Computed values

Crystal & Symmetry & Case & Functional & Remark & Result \\
\hline
NiO & R$\bar{3}$m & P-for-O substitution, substituted fraction x = 1/14 & PBE & doubtful & total magnetization of the cell 0.004 μ_B; highest spin magnetic moment among all atomic sites 1.398 μ_B \\
Hf$_2$VC$_3$ & C2/m & (100) surface plane, 20.3 Å thick film & PBE & - & average nearest-neighbor distance ⟨d$_{NN}$⟩ 2.170 Å; slab thickness between the outermost nuclei 18.14 Å; shortest interatomic distance 1.958 Å \\
TiSTe & - & neutral vacancy on the Ti sublattice in a sheet, biaxial strain ε$_∥$ = +3%, cell size 36 atoms, pure-element references & AM05 & doubtful: it includes the strain energy of another functional's geometry & formation energy E$_f$ 3.91 eV \\
Y3InP3N & P4/mmm & - & SevenNet-0 (machine-learned potential) & - & E$_{form}$ -1.04 eV per atom \\
CuNiZn2S8 & P-1 & - & revTPSS & doubtful: it includes the strain energy of another functional's geometry & NiZnS$_4$–CuZnS$_4$ mixing energy (P21/c endmembers as reference) -3.419 meV atom⁻¹ \\
GaAl$_3$O$_6$ & R3 & Zn-for-Al substitution (site 1 of 3), substituted fraction x = 1/12 & LDA & doubtful: it includes the strain energy of another functional's geometry & energy of substitution 6.27 eV \\
GeSSe & P3m1 & sheet, 2 layers & HSE06 & doubtful & ionization energy 6.51 eV \\
HfZrO4 & P21/m & (010) surface, 7.1 Å film & HSE06@PBE & - & calculated minimum direct band gap 5.450 eV \\
InGaAlAs3 & P3m1 & (11-20) surface, 6.2 Å film & PBEsol & - & ionization energy 5.13 eV \\
AuAg & R$\bar{3}$m & (11$\bar{2}$0) surface plane, 4.4 Å thick film & PBE & doubtful & electronic density of states near the Fermi level (within about 0.2 eV) 0.300 states/eV per atom \\
ZnCr2O4 & I41/amd & neutral Li interstitial, 28-atom cell & r2SCAN & doubtful & total magnetization of the cell 0.150 μ_B; highest spin magnetic moment among all atomic sites 2.570 μ_B \\
Pb$_2$SSe & C2/m & - & LDA & - & shortest interatomic distance 2.931 Å \\
CaCd$_2$P$_2$ & P$\bar{3}$m1 & (11$\bar{2}$0) surface plane, 6.5 Å thick film & PBE+D3(BJ) & - & surface energy per unit area 1.06 J m⁻² \\
In$_2$AlPAs$_2$ & Cm & (010) surface plane, 6.3 Å thick film & PBE & - & conduction band minimum below the vacuum level 4.58 eV \\
Si$_5$CGe$_4$ & R3m & - & PET-OMAD-S (machine-learned potential) & - & G$_{VRH}$ 48.01 GPa; modulus of elasticity (Hill average) 121.8 GPa; elastic stiffness c11 148.0 GPa; elastic stiffness c12 55.36 GPa; elastic stiffness c13 48.30 GPa; elastic stiffness c33 191.6 GPa \\
Al$_2$NP & R$\bar{3}$m & (10$\bar{1}$0) surface plane, 5.4 Å thick film & PBEsol & - & surface energy per unit area 0.93 J m⁻² \\